| crystal | space group | case | functional | remark | result |
|---|---|---|---|---|---|
| amorphous InGaZnO₄ | - | In atom (neighbours O at 2.06, 2.07, 2.12, 2.17, 2.34 and 2.55 Å; nearest metal Ga at 2.89 Å; 3.3 Å from the defect) at interstitial H (charge 0; as H on metal; nearest metals Zn at 1.8 Å, Zn at 2.3 Å, In at 3.2 Å, Ga at 3.2 Å and In at 3.3 Å) | LAK on r2SCAN geometries | a learned potential made the glass; the structure isn't a minimum in HSE06; this form is never the stable one in HSE06 | net s spin on the atom (in its PAW sphere) -0.001 electrons; net p spin on the atom (in its PAW sphere) -0.001 electrons; net d spin on the atom (in its PAW sphere) 0.000 electrons |
| the reaction CH3CH2CH2CH2* → CH3CH2CHCH2* + H* on Ir(111) | - | - | r2SCAN+rVV10//rev-vdW-DF2 | not checked against measurements | reaction energy (each species adsorbed separately) -0.30 eV |
| amorphous Ga₂O₃ | - | O atom (bonded to 4 Ga at 1.88 to 2.15 Å), defect-free, quenched sample 3 | r2SCAN with semicore states | such values missed their lab check; a learned potential made the glass | quadrupole coupling C_Q of ¹⁷O 3.10 MHz |
| Heusler Pd₂ScAl | - | r2SCAN structure | PBEsol + Boltzmann transport with a constant mean free path | the same calculation in r2SCAN missed its lab check; the lattice has imaginary phonons at 295 K in one or more functionals | apparent carrier density from the size of the mean Hall coefficient at 295 K 4.29 ×10²² cm⁻³; Hall mobility at 295 K per nm of mean free path 1.51 cm²/(V s) |
| uncovered (111) face of rhodium | - | Cl atom (bonded to Ti, and to Rh of the surface; one of 2 alike) of intact adsorbed TiCl4, coverage 1.01 per nm² | r2SCAN ΔSCF on r2SCAN+rVV10 geometries | its lab check passed, but had no case like this | core-level Cl 2p3/2 binding energy (from the Fermi level, calibrated to one measured line) 198.38 eV |
| GaP | F-43m | Ga-site Tl at the (111) ISF, charge 0 | PBEsol on rescaled r2SCAN geometries (VASP) | not checked against measurements | segregation energy (on the site nearest the fault plane, negative if bound) -0.032 eV |
| monoclinic HfO₂(001)/amorphous SiO₂ stack | - | Si atom (bonded to 1 H at 1.44 Å and 3 O at 1.61 to 1.64 Å; bonded to the added H; 1.5 Å into the amorphous SiO2 from the interface) at interstitial H (charge -1; 1.3 Å into the amorphous SiO2 from the interface) in a stack | PBEsol ΔSCF on HSE06 geometries | atoms' shifts narrowly missed their lab check; one small model of the interface; the frozen core made Si's shifts 12% too large in test molecules | core-level Si 2p binding-energy shift (relative to the mean line inside the amorphous SiO2 without the defect) -1.82 eV; initial-state part of the Si 2p shift (relative to the mean line inside the amorphous SiO2 without the defect) -1.34 eV; final-state (screening) part of the Si 2p shift (relative to the mean line inside the amorphous SiO2 without the defect) -0.48 eV |
| the gas-phase dissociative ionization e⁻ + Ru(EtCp)Me → Ru(EtCp) + CH3⁺ + 2 e⁻ | - | - | B2GP-PLYP-D3(BJ)//ωB97X-D3(BJ) | not checked against measurements | thermochemical threshold energy at 0 K 12.80 eV |
| InN | P6₃mc | I_2 stacking fault on (0001), under 2% tensile biaxial strain in the plane, repeated every 51 Å | r2SCAN | not checked against measurements | calculated band gap without the fault 0.116 eV |
| unimolecular decomposition of RuO₂I(g) to RuO₂(g) and I(g) | - | - | PBE0-D3(BJ)//ωB97X-D3(BJ) | not checked against measurements | bond dissociation energy at 0 K 2.36 eV |
| pair of neutral B and Tl atoms in vacuum | - | lowest electronic state found, classical scattering by the repulsive part of the potential, by centre-of-mass energy | scalar-relativistic CCSD(T) | not checked against measurements | momentum-transfer cross section (at 100 eV) 2.83 Å²; momentum-transfer cross section (at 300 eV) 1.63 Å²; momentum-transfer cross section (at 1000 eV) 0.789 Å²; momentum-transfer cross section (at 3000 eV) 0.355 Å² |
| the aqueous cleavage of the In-O bond of In(OH)2(H2O)-OGa(OH)2(H2O) (a cluster model of an oxide of In, Ga, Zn or Sn, such as IGZO or ITO) by HF2⁻ | - | 3 further explicit waters, etchant at 1 mol/L, a path on which the metal first binds the new group | r2SCAN-D4/SMD//B3LYP-D4 | this method missed its lab check; the change with temperature is unreliable; the metal has fewer neighbors than in many solids, so may react far more easily than its film; the metal may hold too few waters; ωB97M-V's barriers on metals are below measured ones; forms with a further bridge, which can be much lower, were left out | log10 of the Eyring rate per bond in s⁻¹ (80 °C, 1 mol/L of etchant) 6.8 |
| clean Si(001)-(2×1) under −1.5% biaxial strain | - | reaction SiH2Cl2(g) → SiHCl2* + H* (dissociative adsorption) at the two atoms of one dimer (bare Si and bare Si), 2.29 nm² cell | HSE06-D3(BJ)//r2SCAN+rVV10 | r2SCAN+rVV10 missed its lab check on barriers | activation barrier (from the adsorbed state) 0.27 eV; transition-state energy (relative to the separated reactants) -0.36 eV; reverse barrier 2.13 eV; overall barrier (largest rise from any state to a later one) 0.27 eV |
| NCl₂Br⁺ → NCl₂⁺ + Br (gas phase) | - | - | ωB97M-V//ωB97X-D3(BJ) | not checked against measurements | dissociation energy at 0 K 1.64 eV |
| amorphous ternary oxide containing indium and zinc in a mole ratio of 1 to 3 | - | defect-free, quenched sample 4 | LAK ΔSCF on r2SCAN geometries | such values missed their lab check; a learned potential made the glass | change in the mean binding-energy difference O 1s less In 3d (relative to crystalline In2O3) 0.01 eV; change in the mean binding-energy difference O 1s less Zn 2p (relative to crystalline ZnO) -0.53 eV |
| bond scission of adsorbed CH₃N(CH₂)NH₂ that gives CH₃N(CH)NH₂* and H* on tungsten (110) | - | - | harmonic transition-state theory on RPBE//rev-vdW-DF2 | - | log10 of the forward rate constant in s⁻¹ (200 °C) 9.4; log10 of the forward rate constant in s⁻¹ (300 °C) 10.1; log10 of the forward rate constant in s⁻¹ (400 °C) 10.6; log10 of the backward rate constant in s⁻¹ (300 °C, per site at unit coverages) 2.8 |